Calculated properties

crystal & symmetry & method & ΔE$_f$ [eV atom⁻¹] \\
\hline
Ti$_2$CO & No. 141 & r2SCAN meta-GGA & -1.9 \\
GeAs$_2$O$_5$ & No. 4 & r2SCAN meta-GGA & -1.4 \\